Calculated properties

Q: What does r2SCAN+rVV10 give for Ba2As (Cmc2_1, #36)?
A: The E_form is -1.1 eV/atom.

Task: estimate the DFT-r2SCAN result for Ca2Pd5Zn12 (R-3m, #166).
Answer: mean Bader charge on calcium atoms 1.41 e, mean Bader charge on palladium atoms -0.60 e and mean Bader charge on zinc atoms 0.01 e

Q: What does r2SCAN+U give for LiV(PO4)F (P-1)?
A: The effective hole mass along a direction tilted 14° from the c axis is 4.0 mₑ, the hole effective mass m_h* at 14° from the (100) normal is 6.8 mₑ and the hole effective mass m_h* at 16° from [010] is 16 mₑ.

Task: estimate the DFT-r2SCAN result for Na3LuBr6 (P-31c, #163).
Answer: r2SCAN band gap before spin-orbit correction 5.33 eV

Q: What does DFT-r2SCAN give for Nb4NiSi (I422, #97)?
A: The 400–700 nm absorption cross section per volume of a sphere in water in the small-particle limit is 11 μm²/μm³ and the 700–1350 nm absorption cross section per volume of a sphere in water in the small-particle limit is 4.4 μm²/μm³.

Q: What does DFT-r2SCAN give for K2TeOF4 (Cmcm, #63)?
A: The mass density is 3.53 g/cm^3.

Q: What does DFT-r2SCAN give for La8In (C2/m, #12)?
A: The zz component of the In electric-field-gradient tensor in its principal axis system is -2.91 ×10²¹ V/m², the In-site field-gradient asymmetry parameter is 0.33, the In NQCC (absolute value) is 54.4 MHz and the highest pure quadrupole resonance frequency of indium is 8.98 MHz.

Task: estimate the DFT-r2SCAN result for GaVO4 (gallium vanadate) (Pnc2, #30).
Answer: effective mass of holes in the a direction 2.7 mₑ, hole effective mass along the c axis 3.5 mₑ and effective hole mass parallel to b 7.1 mₑ

Q: What does DFT-r2SCAN give for La2Ni3CuAs4 (P-4m2)?
A: The Bader volume averaged over La sites is 20.5 Å3, the Bader volume averaged over Ni sites is 13.3 Å3, the Bader volume averaged over Cu sites is 13.2 Å3 and the Bader volume averaged over As sites is 19.7 Å3.

Task: estimate the DFT-r2SCAN result for Y2AsS (R-3m, #166).
Answer: mean Bader charge on yttrium atoms 1.79 e, mean Bader charge on arsenic atoms -1.95 e and mean Bader charge on sulfur atoms -1.63 e

Task: estimate the r2SCAN+rVV10 result for Ca2PdBi2 (C2/m, #12).
Answer: Bader volume averaged over Ca sites 15.3 Å3, Bader volume averaged over Pd sites 26.4 Å3 and Bader volume averaged over Bi sites 39.5 Å3

Q: What does DFT-r2SCAN give for KSr2IO6 (P2_1/c, #14)?
A: The mean atomic volume is 15 Å3/atom.